Crystal & Case & Method & Remark & ΔE, separated reactants → adsorbed products [eV] \\
\hline
Ru (0001), bare & reaction phenol → C6H5O* + H* (by C-H scission), 1.01 nm² of surface per supercell & rev-vdW-DF2//r2SCAN+rVV10 & not checked against measurements & -2.18 \\